First-principles data

We ran r2SCAN+rVV10//rev-vdW-DF2 on CH3* → CH2* + H* on CH3-precovered Mo(110) (7.1 CH3/nm²) (1.12 nm² cell) (remark: not checked against measurements; the layer rearranges into a higher form than its reference, and a lower one may exist) and found that its surface reaction energy ΔE, each adsorbate in its own cell is -0.47 eV.